First-principles data

Within r²SCAN with HSE06 band edges, the point defect Rh_{Ti} in anatase TiO₂ [No. 141] (remark: such peaks were too low in GaN) is found to have a PL peak position for radiative electron capture by the +1 charge state of 1.47 eV.
A Ce substitutional on Pb in rhombohedral O6 Pb2 Ti1 Zr1 [No. 160] (lattice site of multiplicity 3 and Wyckoff letter a, bonded to 9 O, bond lengths averaging 2.77 Å) was studied in r²SCAN with HSE06 band edges (remark: such peaks were too low in GaN; not checked against measurements), where its PL peak position for radiative electron capture by the +2 charge state equals 1.40 eV.